Computed values

DFT-r2SCAN predicts that F(i) in Ca2Zr3O8 (No. 12) has an E_b of one added F atom of 0.87 eV, a volume occupied by a single inserted F atom of 5.7 Å3 and a F-induced change in net cell magnetic moment (one atom added) of 1 μ_B.
DFT-HSE06 gives Ca2MoO4 (No. 61) a mean atomic volume of 13.1 A^3/atom.
r²SCAN+rVV10 gives zinc-blende Sn0.5Ge0.5 an enthalpy of formation of 0.03 eV/atom.
rev-vdW-DF2 gives GaAsSe3 (No. 36) a D_calc of 5.51 g cm⁻³ and an energy relative to competing phases of 59 meV atom⁻¹.
DFT-r2SCAN gives HfPtSi (No. 62) a surface energy for the energetically favored orientation and termination of 1.86 J m⁻² and a work function of the most stable termination of the lowest-energy surface of 4.41 eV.
DFT-r2SCAN gives Li2SrSnS4 (No. 121) a net magnetic moment μ of 0.00 Bohr magnetons per atom.
r²SCAN+rVV10 predicts that Ag8In7ZrTe8Se8 (No. 5) (remark: the magnetic order is undecided) has a largest atomic magnetic moment of 0.40 μ_B, a magnetization of 0.01 T, a Fermi-level spin polarization magnitude of 82 % and an energy of the lowest non-ferromagnetic order relative to the ferromagnetic state of 1 meV per magnetic atom.
DFT-r2SCAN gives the (10-11) surface of Sc2MoO6 (P321) an E_surf of 0.98 J m⁻².